the Si adatom on Ni/Si-terminated δ-Ni2Si(001) (ideal cut, lowest-energy termination) was studied in r²SCAN (remark: this method missed its lab check on pure metals' adatoms; its lowest form is Ni vacancy plus Si adatom plus Ni adatom; this ideal face wouldn't be stable in equilibrium), where its E_saddle (⊥ [010], relative to the unreconstructed defect) equals 0.74 eV.